Calculated properties

According to r2SCAN, Al3GaW3Ge2 in C2 has a near-Fermi-level density of states (DOS, window half-width ≈ 0.4 eV) of 0.327 states/eV per atom.
According to PBEsol, P substituting for As (site 1 of 3) in Ba2AuCu3As4 in C222 (1 in 12) has a near-Fermi-level density of states (DOS, window half-width ≈ 0.4 eV) of 0.358 states/eV per atom.
According to PBEsol, MoNb2Ta3 in Cmmm has a near-Fermi-level density of states (DOS, window half-width ≈ 0.4 eV) of 1.148 states/eV per atom and a ΔH_mix relative to Nb5Mo (Cmmm) and Ta5Mo (Cmmm) of -17.66 meV per atom.
At the rev-vdW-DF2 level, the As_Sb defect in Nb5Ge2Sb in Fmmm (1 in every 4 substituted) shows a near-Fermi-level density of states (DOS, window half-width ≈ 0.4 eV) of 0.580 states/eV per atom.
At the OFR2 level, MgTi2Rh3 in P4/mmm shows a near-Fermi-level density of states (DOS, window half-width ≈ 0.4 eV) of 0.776 states/eV per atom.
At the PBEsol level, the neutral V_As defect in FeMnBaAs2 in I-4m2 (25-atom supercell) (remark: doubtful) shows a near-Fermi-level density of states (DOS, window half-width ≈ 0.4 eV) of 0.755 states/eV per atom, a spin polarisation in the vicinity of the Fermi level of 2.28 %, a total magnetic moment per cell of 9.481 Bohr magnetons and a highest spin moment of any atom of 3.064 Bohr magnetons.
According to BEEF-vdW, Pt9CrSc2 in P4/mmm has a near-Fermi-level density of states (DOS, window half-width ≈ 0.4 eV) of 0.841 states/eV per atom, a spin polarisation in the vicinity of the Fermi level of 28.82 % and a highest spin moment of any atom of 2.900 Bohr magnetons.
According to r2SCAN, the neutral V_Pd defect in PdRh2Y5 in Fmmm (32-atom supercell) has a near-Fermi-level density of states (DOS, window half-width ≈ 0.4 eV) of 0.829 states/eV per atom.